First-principles data

| Compound | Symmetry | System | Functional | Remark | Result |
|---|---|---|---|---|---|
| ZnO | No. 186 | wurtzite, uniaxial tension along [10-11], all other stress components relaxed | r2SCAN meta-GGA | - | E_strain at tensile strain ε = 1% 0.4 meV per atom; E_strain at tensile strain ε = 2.5% 2.6 meV per atom; E_strain at tensile strain ε = 5% 10.5 meV per atom; E_strain at tensile strain ε = 7.5% 23.7 meV per atom; E_strain at tensile strain ε = 10% 42.3 meV per atom; E_strain at tensile strain ε = 12.5% 66.4 meV per atom |
| alpha-Al2O3 | No. 167 | Ru substituting for Al (RuAl), charge +1, spin 1, about C1 symmetry, nucleus: Ru with 6 O at 1.93 to 1.99 Å, part of the defect and with the most spin | r2SCAN on HSE06 geometries | transition-metal guests' couplings missed their lab check; the orbital term is left out, and may be large | one third of the trace of the ¹⁰¹Ru hyperfine tensor 77.2 MHz; ¹⁰¹Ru uniaxial hyperfine parameter (A∥ − A_iso)/2 -17.9 MHz |
| the aqueous cleavage of the Si-O bond of Si(OH)2F-OSiH3 (a cluster model of SiO2) by water | - | no further explicit waters, etchant at 1 mol/L, an alternative to the lowest path found, associative path | PBE0-D3(BJ)/SMD//B3LYP-D4 | this method missed its lab check | maximum Gibbs energy rise from the reactants or any minimum to a later transition state at 25 °C 124.2 kJ/mol |
| C on Si's site near the interface of SiO2 on the polar faces of 4H-SiC | - | 1.3 Å into the amorphous SiO2 from interface 1, the Si face, (0001), of 4H-SiC against SiO2, at a site bonded to 4 O, Fermi level at the VBM of 4H-SiC, against graphite and Si | HISS | one site in one model; not checked against measurements | formation energy for a defect charge of 0 6.40 eV |
| O₂Si≡Si• centre near the SiO2/Si(111) interface | - | 1.4 Å into the amorphous SiO2 from interface 1, total charge 0, reaction: Si• + HF → Si-F + H | HISS + transition-state theory with a kT/h prefactor | one path at one site in one model; the released atom ends up bonded, not free; not checked against measurements | log10 kf (kf in s⁻¹, ZPE-corrected) at 125 °C 9.9; log10 kf (kf in s⁻¹, ZPE-corrected) at 400 °C 11.4 |
| interstitial H at the Σ3 (112)[1-10] symmetric tilt grain boundary in diamond-cubic Si | - | most stable interstitial site, charge -1, one solute atom per 1.45 nm² | r2SCAN meta-GGA | not checked against measurements; no finite-size charge correction | solute trapping energy relative to an interstitial site in bulk Si, negative if trapped -0.75 eV |
| amorphous GaZnO_x (Ga/Zn = 1/1) | - | O atom (neighbours Ga at 1.84 Å (which has 3 O), Ga at 1.90 Å (4 O), Zn at 1.96 Å (4 O); 2.84 Å from the defect) at an O vacancy holding one H (charge +1; as H on metal; the missing O was bonded to 1 Ga and 3 Zn; nearest metals Ga at 1.9 Å, Zn at 2.1 Å, Zn at 2.7 Å, Ga at 2.8 Å and Zn at 3.1 Å) | LAK on r2SCAN geometries | such values missed their lab check; a learned potential made the glass | ¹⁷O NMR quadrupolar coupling parameter C_Q 5.37 MHz; electric field gradient asymmetry parameter 0.59 |
| cleavage of the Ga–O bond by HCl in water for the Ga(OH)2(H2O)-OGa(OH)2(H2O) cluster model of Ga2O3 | - | via initial addition of the incoming ligand to the metal, 1 M etchant as a preformed complex, 3 added explicit waters | ωB97M-V/C-PCM//B3LYP-D4 | this method missed its lab check; includes the metal's uptake of water; the metal may hold too few waters; forms with a further bridge, which can be much lower, were left out | Gibbs free energy of association of the separated reactants into the reactant complex at 25 °C -61.3 kJ/mol; free energy of TS1 (Ga–Cl formation with H transfer) relative to the isolated reactants at 25 °C -52.8 kJ/mol; ΔG(separated reactants → product complex) at 25 °C -52.9 kJ/mol |
| amorphous InGaO_x (In/Ga = 1/1) | - | O atom (bonded to 2 In and 1 Ga; 3.84 Å from the defect) at an O vacancy holding two H (charge +2; as one H on metal and a hydroxyl; the missing O was bonded to 2 In and 2 Ga; nearest metals Ga at 2.0 Å, In at 2.3 Å, Ga at 2.3 Å, In at 3.0 Å and In at 3.3 Å) | HSE06 on r2SCAN geometries | such values missed their lab check; a learned potential made the glass | ¹⁷O NMR quadrupolar coupling parameter C_Q 5.18 MHz |
| loss of one O atom from adsorbed MoOCl4 to the Mo(321) surface, leaving MoCl4* and O*, at a boron precoverage of 16.2 atoms per nm² | - | supercell area of 1.11 nm² | harmonic transition-state theory on rev-vdW-DF2 | this method missed its lab check on clean surfaces' barriers; the search may have missed a lower arrangement of the layer; the barrier may be far too high, as the top wasn't joined to the reactant; no saddle, as the path falls straight to the products; may be too fast, as any rise to the separated fragments isn't counted | log10 of the reactive sticking probability at 300 °C 0.0 |
| RP-type layered perovskite Ca5Hf4O13 | - | SG Cmc21, stress = 0, ideal RP axes a ≤ b | PBEsol on r2SCAN+rVV10 geometries | this method missed its lab check | electronic contribution to the permittivity along a 4.33; high-frequency relative permittivity ε∞ in the b direction 4.33; ε∞ (E ∥ c) 4.25 |
| clean strained Si(001)-(2×1), ε∥ = +3.0% | - | neutral N atom on Si's site, 2.51 nm² supercell | r2SCAN+rVV10 | a bare dimer is flat rather than buckled in some state; on this stretched face a flat dimer may be lower | mean host–N bond length for substitutional N in the ninth atomic layer 1.86 Å |
| α-GaN | - | Os substituting for Ga (OsGa), charge +2, spin 1/2, about Cs symmetry, nucleus: Ga with 4 N at 1.92 to 2.03 Å, 3.29 Å from the atom with the most spin, mean of 2 alike | DD-PBE0 on HSE06 geometries | the isotropic part lacks core polarization | Fermi contact term for ⁶⁹Ga 32.8 MHz; ⁶⁹Ga anisotropic hyperfine parameter b (A∥ = a + 2b) 4.63 MHz |
| bare Cu(111) | - | C atom (bonded to 3 H and N; one of 8 alike) of intact adsorbed Sn(NMe2)4, coverage 0.67 per nm² | r2SCAN+rVV10 | partly dissociated, with a bond stretched by over 18%; at best metastable, as a reacted form is lower | shortest C–H bond length 1.09 Å; longest C–H bond length 1.10 Å; interatomic distance between bonded C and N atoms 1.45 Å; height z (z = 0 at the top heavy atom of the adsorbate-free surface) 5.0 Å |
| 3C-GaP | - | Si substituting for P (SiP), net spin moment: 1 μB for charge 0, 0 μB for charge -1 | DD-r2SCAN | from an extrapolated curve; such barriers missed their lab check, and real ones can be far lower | Eb,p (classical, CC diagram, q = -1 before capture) 0.15 eV; Marcus barrier height for hole trapping at the defect with charge -1 0.08 eV |
| the reaction 9 Cu(P(CH3)3)(acac)(g) + 13 Al(C2H5)3(g) → Cu9Al4(s) + 9 Al(C2H5)2(acac)(g) + 9 P(CH3)3(g) + 21 C2H4(g) + 21/2 H2(g) | - | acac: acetylacetonate | r2SCAN+rVV10//rev-vdW-DF2 | this method missed its lab check, putting depositions too far uphill | ΔEel for the reaction -4.84 eV; ΔG at 200 °C with each gas at 1 bar -23.38 eV; ΔG at 300 °C with each gas at 1 bar -26.59 eV; ΔG at 400 °C with each gas at 1 bar -29.77 eV |
| Ni-site Ge in amorphous Ni55W45 | - | mean value over the sites sampled | PBEsol on r2SCAN geometries | the same calculation in r2SCAN missed its lab check; a learned potential made the glass; only 2 sites gave a value; sites were chosen for an easy hop of the host's atom | difference in vacancy-mediated diffusion activation energy from Ni self-diffusion, taken as barrier difference less vacancy binding energy -0.27 eV |
| adsorption structure of RuO4 on bare, non-hydroxylated β-Ga2O3(010) | - | molecularly adsorbed at 0.73 per nm² | HSE06-D3//r2SCAN+rVV10 | not checked against measurements; its spin isn't that in which it was relaxed; the program warned about an electronic state; the gap nearly closes, so it's sensitive to the cell and method; the surface is metastable, as it has a lower form | adsorption energy, negative when adsorption is favourable -1.45 eV |
| F on O's site in amorphous Ga-Zn oxide (Ga:Zn = 1:5) | - | at an O site originally bonded to Zn at 1.93 Å, Zn at 1.95 Å, Zn at 1.95 Å, Zn at 2.02 Å | HSE06 (relaxed in HSE06) | a learned potential made the glass; not checked against measurements; one site in one model | ΔE for filling V_O with ½F2 (q = +2 → +1, EF = E_CBM, negative if favorable) -5.56 eV |
| polar orthorhombic (Pca21) HfO2 with Mg on 3.12% of the cation sites and compensating vacancies on 1.56% of the O sites | - | polar-phase (001) in-plane lattice, ε∥ = +2%, this phase in its lowest-energy epitaxial orientation, single quasirandom Hf31MgO63 supercell | HSE06 on r2SCAN+rVV10 geometries | not checked against measurements | ΔE relative to the polar Pca2_1 film -11.5 meV per formula unit |
| bare tetragonal SrTiO3(001), TiO2-ended | - | ordered monolayer of the sulfonic acid C8H18O3S (R-SO3H → RSO3* + H*, R = octyl, H* on a surface anion), 3.3 molecules per square nanometre, with 1 in the computational cell | optB88-vdW on rev-vdW-DF2 geometries | this kind of calculation missed its lab check; such changes were mostly too negative | work function change upon coating (vacuum level shift, no band bending) -1.15 eV |
| CH3CH2CHC(a) → CH3CHCHC(a) + H(a) on the Rh(100) facet | - | - | harmonic transition-state theory on RPBE//rev-vdW-DF2 | - | log10 of the forward rate constant in s⁻¹ at 200 °C 7.5; log10 of the forward rate constant in s⁻¹ at 300 °C 8.5; log10 of the forward rate constant in s⁻¹ at 400 °C 9.1; log10 of the site-normalized backward rate constant in s⁻¹ at unit coverages, 300 °C 7.4 |
| zinc-blende GaAs | No. 216 | interstitial Ir atom (Ir_i), charge +2, spin 1/2, about Cs symmetry, nucleus: Ga with 1 Ir at 2.43 Å, 3 As at 2.66 to 2.74 Å and 3 Ga at 2.67 to 2.70 Å, part of the defect, 2.43 Å from the atom with the most spin | HSE06 hybrid DFT | the isotropic part lacks core polarization | ⁶⁹Ga principal hyperfine coupling constant (smallest in magnitude) -47.8 MHz; gallium-69 hyperfine parameter along the principal axis of second-strongest coupling -53.4 MHz; ⁶⁹Ga A-tensor eigenvalue of largest magnitude -53.4 MHz |
| a-In–Ga–Zn–O with cation ratio In:Ga:Zn = 1:2:1 | - | O atom (bonded to 1 In, 1 Ga and 1 Zn at 1.84 to 2.07 Å), undefected host, quenched structure no. 7 | HSE06 on r2SCAN geometries | such values missed their lab check; a learned potential made the glass | ¹⁷O NMR quadrupolar coupling parameter C_Q -4.01 MHz |